We ran HSE06 hybrid DFT on Ga₄NdNaSe₈ in Fddd, No. 70 (remark: 4f levels left out) and found that its calculated E_gap is 2.39 eV.